Computed values

Formula  Space group  System  Method  Remark  Result  measured
InGa3Sb4  P-4m2  -  PET-OMat-S+D3(BJ) (machine-learned potential)  -  shear modulus (Hill average) 25.23 GPa; Young's modulus (Hill average) 64.39 GPa; elastic constant C11 85.85 GPa; elastic constant C12 21.31 GPa; elastic constant C13 36.95 GPa; elastic constant C33 68.93 GPa  -
Sc3SnGe  Pm-3m  -  GGA-PBE  -  volume 25.4 Å³/atom  -
CoNiCu  P3m1  -  SevenNet-0 (machine-learned potential)  -  volume 11.3 Å³/atom  -
InGaPAs  R3m  -  GFN1-xTB (tight binding)  -  volume 24.4 Å³/atom  -
Pt4GeSi3  Pmn21  -  GGA-PBEsol  -  calculated band gap 0.00 eV  -
alpha-Ti  P63/mmc  (0001) biaxial strain, ε = -0.5%  MEAM (force field)  without LO-TO splitting  top optical phonon 214 cm-1  -
GeSn4C  P3m1  -  GGA-PBEsol  -  density of states within about 0.2 eV of the Fermi level 0.264 states/eV per atom  -
Sr2SbTaO6  P4/mmm  at 8 gigapascals  GGA-PBE  -  lattice constant a 4.114 Å; lattice constant c 8.267 Å; density 6.813 g/cm³; mean distance to the nearest neighbour 2.189 Å; mean distance from the Sr site to its 12 nearest neighbours 2.915 Å  -
WMoS3Se  P3m1  (0001) biaxial strain, ε = +1.2%  PBE+D3(BJ)  -  mean electron mass 0.58 m_e  -
Ni4SiGe3  Pm  -2% uniaxial strain along [010]  r²SCAN  -  density of states within about 0.2 eV of the Fermi level 0.271 states/eV per atom; energy relative to the unstrained cell 2.106 meV/atom; uniaxial stress, positive in tension -2.284 GPa  -
CdMn2Te3  P3m1  uniaxial [0001] strain of -2%  GGA-PBE  -  net moment 0.00 μB/atom  -
SnS  Pnma  -  r²SCAN  doubtful: it relaxed to a cell whose proportions differ from the given one's by over 8%  elastic Debye temperature 215.7 K  Debye temperature = 198 K (from elastic constants, ultrasonic pulse echo)
WTiO4  Cmmm  uniaxial [100] strain of +2.4%  CHGNet 0.3.0 (machine-learned potential)  doubtful: it relaxed to a cell whose proportions differ from the given one's by over 8%  volume 11.7 Å³/atom  -
HfTiSi2  R-3m  -  GGA-PBEsol  -  density of states within about 0.2 eV of the Fermi level 0.178 states/eV per atom; mean Fermi velocity 3.988 10⁵ m/s  -
cubic Ag2O  -  (001) biaxial strain, ε = -1.5%  PET-OMat-S (machine-learned potential)  -  energy relative to the unstrained cell -0.122 meV/atom; mean in-plane stress, positive in tension -0.052 GPa  -
parascandolaite (KMgF3)  -  +3% [110] uniaxial strain, lateral dimensions fixed  GW (G0W0@PBE)  -  calculated smallest direct gap 11.38 eV  -
HfGeO4  Cmmm  (001) biaxial strain, ε = +1%  GGA-PBE  -  hole mass (harmonic mean over directions) 1.720 m_e  -
Ta2Nb2CN3  I4/mmm  +1.5% biaxial strain in the (001) plane  PET-OMAD-S (machine-learned potential)  -  energy relative to the unstrained cell 10.32 meV/atom; mean in-plane stress, positive in tension 9.847 GPa  -
AlNb2Mo3Co7  R3m  -  GGA-PBEsol  -  energy of formation -0.15 eV/atom  -
VMo4Si10  I4/mmm  -  revTPSS  -  density of states within about 0.4 eV of the Fermi level 0.201 states/eV per atom  -
Pb2ZrTiO6  Fm-3m  -  SevenNet-0 (machine-learned potential)  -  volume 13.7 Å³/atom  -
4H-ZnS  P63mc  -  MACE-MPA-0 (machine-learned potential)  -  energy relative to the R3m structure 0.05 meV/atom  -
ScPbPBr2  P-6m2  -  DFT-LDA  -  energy of formation -0.72 eV/atom  -
WMo2  P-3m1  uniaxial [0001] strain of +3%  r²SCAN  -  volume 16.0 Å³/atom  -